Computed values

Crystal & Space group & Functional & Wavelength of the reflectance dip [nm] & Reflectivity at the dip wavelength [%] \\
\hline
Nb$_{2}$PdAl & No. 123 & r2SCAN & 510 & 53 \\
SrCu4Zn9 & I4/mcm & r2SCAN & 390 & 55 \\
Mg2IrGa6 & P-3m1 & r2SCAN & 460 & 55 \\
SrCu$_{8}$P$_{4}$ & No. 87 & r2SCAN & 650 & 38 \\
La$_{2}$PdPt$_{3}$Zn$_{4}$ & No. 115 & r2SCAN & 400 & 44 \\
Sr$_{6}$In$_{5}$Al & No. 65 & r2SCAN & 570 & 52 \\
PdPtIn2 & Fm-3m & r2SCAN & 610 & 39 \\
Y$_{3}$Au$_{2}$Al$_{3}$ & No. 189 & r2SCAN & 410 & 45 \\
Zr$_{2}$PdCu$_{3}$In$_{2}$ & No. 115 & r2SCAN & 500 & 37 \\
Hf5CuSn3 & P63/mcm & r2SCAN & 650 & 44 \\
AgZn$_{2}$Ga & No. 44 & r2SCAN & 510 & 77 \\
Sc$_{5}$Ni$_{4}$In & No. 123 & r2SCAN & 610 & 36 \\
Ba$_{6}$Pt$_{2}$P & No. 12 & r2SCAN+rVV10 & 460 & 18 \\
LaCuON & No. 129 & r2SCAN & 610 & 18 \\
CaNi$_{2}$Sn & No. 166 & r2SCAN & 610 & 38 \\
PdTi$_{3}$S$_{6}$ & No. 148 & r2SCAN & 470 & 31 \\
ZrCu2Zn3 & P63/mmc & r2SCAN & 470 & 42 \\
Ti$_{2}$TaPt$_{5}$ & No. 72 & r2SCAN & 530 & 51 \\
Ti$_{2}$Pd$_{9}$Sb & No. 123 & r2SCAN & 470 & 60 \\
TlOsOBr$_{4}$ & No. 12 & r2SCAN+rVV10 & 400 & 16 \\
LiRaPo2 & P4/nmm & r2SCAN+rVV10 & 570 & 10 \\
Ra$_{2}$AmIrO$_{6}$ & No. 225 & r2SCAN & 660 & 0.0 \\
Y8PTe4Se3 & R-3m & r2SCAN+rVV10 & 420 & 19 \\
SrRh$_{2}$Ga$_{2}$B & No. 123 & r2SCAN & 600 & 36 \\